First-principles data

Formula  Case  Functional  Energy of formation of the defect with the Fermi energy at the gap centre, in the growth limit that favours it [eV]
β-SnS  H interstitial defect (H_i)  the study of a defect (r²SCAN+rVV10, against HSE06's band edges)  1.49